Computed values

Calculations on a (11-20)-oriented BaTlAs surface (P3m1) (11.5 Å thick film) with PBEsol yield a surface energy of 0.5 J/m2.